Computed values

crystal  symmetry  case  theory  remark  (1+/1−) CTL above the VBM [eV]
HfZrO4  Cmmm  La on Zr's site  HSE06  less sure for a partly filled d or f shell; the host's gap may be too narrow; not checked against measurements  0.64